180° DW on (21-30) in wurtzite-type CuI, IDB* wall with one kink per 2.5 unit cells, moving by kink propagation by GGA-PBEsol (remark: not checked against measurements; the functionals may have ended in unlike forms of the wall; a lower form on the path isn't counted) -> domain wall energy per unit area 12 mJ/m²